First-principles data

Formula & Space group & Case & Method & Elastic constant C33 [GPa] & Elastic constant C44 [GPa] & Poisson's ratio (Hill average) \\
\hline
LaSc$_{2}$S$_{4}$I & P4/mmm, tetragonal & in the LaSc$_{2}$S$_{4}$Br lattice & DFT (PBEsol) & 76.89 & 4.64 & 0.395 \\